Al2 Fe9 Ge1 (space group P-3m1, No. 164)
functional: r2SCAN meta-GGA
average DOS within approximately ±0.4 eV of the Fermi level: 0.435 states/eV per atom
spin polarisation near the Fermi level: -24.88 %
max. atomic spin moment m_s: 2.604 μ_B

Mo15 Ta1 (space group Pm-3m, No. 221), +1.5% biaxial strain in the (001) plane, other dimensions held
functional: r2SCAN meta-GGA
average DOS within approximately ±0.4 eV of the Fermi level: 0.578 states/eV per atom
mean in-plane stress σ_∥ (positive = tensile): 9.187 GPa

Al4 As1 Ga8 P1 Sb10 (space group Cm, No. 8)
functional: DFT (PBEsol)
average DOS within approximately ±0.4 eV of the Fermi level: 0.059 states/eV per atom

Co2 Pt1 Sc1 (space group P4/mmm, No. 123), spins up-down-up-down
functional: r2SCAN meta-GGA
remark: doubtful: it relaxed to a cell whose proportions differ from the given one's by over 8%
average DOS within approximately ±0.4 eV of the Fermi level: 0.563 states/eV per atom
max. atomic spin moment m_s: 1.653 μ_B
energy referenced to the solution from a parallel initial spin alignment: -2.389 meV per Co atom

ordered Ta0.5Nb0.5S2 (space group P-3m1, No. 164)
functional: HSE12s
average DOS within approximately ±0.4 eV of the Fermi level: 0.589 states/eV per atom

La4CuO7 (space group C2/m), at 5 GPa
functional: vdW-DF3-opt2
average DOS within approximately ±0.4 eV of the Fermi level: 0.061 states/eV per atom

Cu3 Mo1 Ni3 Ru1 (space group Cm, No. 8)
functional: r2SCAN meta-GGA
average DOS within approximately ±0.4 eV of the Fermi level: 0.936 states/eV per atom
energy relative to the Pmm2 ordering: -67.94 meV atom⁻¹

Ba2CuFeO3S (space group P4/nmm), -3.6% biaxial strain in the (100) plane
functional: DFT (PBEsol)
average DOS within approximately ±0.4 eV of the Fermi level: 0.338 states/eV per atom
spin polarisation near the Fermi level: -60.88 %
max. atomic spin moment m_s: 3.519 μ_B
strain energy: 21.04 meV atom⁻¹
mean in-plane stress σ_∥ (positive = tensile): -6.131 GPa

Al6 Co8 Ge1 In1 (space group Fmmm, No. 69)
functional: DFT (PBEsol)
average DOS within approximately ±0.4 eV of the Fermi level: 0.578 states/eV per atom
spin polarisation near the Fermi level: 13.53 %
max. atomic spin moment m_s: 0.312 μ_B

Co3Ni3Cu2 (space group Pmn21), +0.75% shear strain between [010] and [100]
functional: DFT (PBEsol)
average DOS within approximately ±0.4 eV of the Fermi level: 1.148 states/eV per atom
spin polarisation near the Fermi level: -65.35 %
max. atomic spin moment m_s: 1.647 μ_B
strain energy: 0.144 meV atom⁻¹
shear stress: 0.576 GPa

Ag12 Au1 In3 (space group Im-3m, No. 229)
functional: r2SCAN meta-GGA
average DOS within approximately ±0.4 eV of the Fermi level: 0.263 states/eV per atom

B4 Ru1 U1 (space group Cmmm, No. 65), +2% uniaxial strain along [001]
functional: r2SCAN meta-GGA
average DOS within approximately ±0.4 eV of the Fermi level: 0.856 states/eV per atom
strain energy: 4.554 meV atom⁻¹
uniaxial stress (tension positive): 7.006 GPa

Cd1 Cu2 Ge1 Te4 (space group P1, No. 1)
functional: r2SCAN meta-GGA
average DOS within approximately ±0.4 eV of the Fermi level: 0.339 states/eV per atom
energy relative to the I-42m ordering: 60.94 meV atom⁻¹

Mo15 Nb1 (space group Pm-3m, No. 221)
functional: r²SCAN+SOC
average DOS within approximately ±0.4 eV of the Fermi level: 0.562 states/eV per atom

Ag10AlCd (space group C2/m), -0.75% biaxial strain in the (010) plane
functional: r2SCAN meta-GGA
average DOS within approximately ±0.4 eV of the Fermi level: 0.264 states/eV per atom
strain energy: 0.870 meV atom⁻¹
mean in-plane stress σ_∥ (positive = tensile): -1.096 GPa

Nb7 Ni1 (space group R-3m, No. 166)
functional: HSEsol
average DOS within approximately ±0.4 eV of the Fermi level: 0.769 states/eV per atom

Ag2 Cu1 N1 Te4 (space group P-421m, No. 113)
functional: r²SCAN+SOC
average DOS within approximately ±0.4 eV of the Fermi level: 0.448 states/eV per atom
energy relative to the I-4 ordering: 4.977 meV atom⁻¹

Ag6 Hf1 Mg3 Ti2 (space group Cmmm, No. 65), +2% uniaxial strain along [100], other dimensions held
functional: r2SCAN meta-GGA
average DOS within approximately ±0.4 eV of the Fermi level: 0.575 states/eV per atom
spin polarisation near the Fermi level: 18.35 %
max. atomic spin moment m_s: 1.124 μ_B
strain energy: 2.755 meV atom⁻¹
uniaxial stress (tension positive): 2.434 GPa

Cr1 N1 (space group I4/mmm, No. 139), -2% uniaxial strain along [100]
functional: DFT (PBEsol)
average DOS within approximately ±0.4 eV of the Fermi level: 0.764 states/eV per atom
max. atomic spin moment m_s: 2.093 μ_B
strain energy: 3.737 meV atom⁻¹
uniaxial stress (tension positive): -6.469 GPa
lab value: unstrained Cr1 N1 (phase not stated): ordered moment 2.36 μB (for Cr, 4.2 K, low-temperature distorted phase, neutron diffraction)

Al3 Mo1 Ru4 (space group Pmmm, No. 47)
functional: DFT (PBEsol)
remark: doubtful: it relaxed to a cell whose proportions differ from the given one's by over 8%
average DOS within approximately ±0.4 eV of the Fermi level: 0.429 states/eV per atom
energy relative to the I4/mmm ordering: 0.946 meV atom⁻¹

MgAg2SiTeSe3 (space group Cc)
functional: LAK
average DOS within approximately ±0.4 eV of the Fermi level: 0.364 states/eV per atom

C1 In2 Sr4 (space group I41/amd, No. 141)
functional: AM05
average DOS within approximately ±0.4 eV of the Fermi level: 0.934 states/eV per atom

Co6 Ge2 Sc3 U1 (space group P3m1, No. 156)
functional: HISS
average DOS within approximately ±0.4 eV of the Fermi level: 0.482 states/eV per atom

Fe1 Ir3 Pd3 Pt1 (space group Pmm2, No. 25), spins 120° spiral
functional: DFT-LDA
average DOS within approximately ±0.4 eV of the Fermi level: 1.156 states/eV per atom
max. atomic spin moment m_s: 2.571 μ_B
relative energy ΔE (FM start = 0): -33.58 meV per Fe atom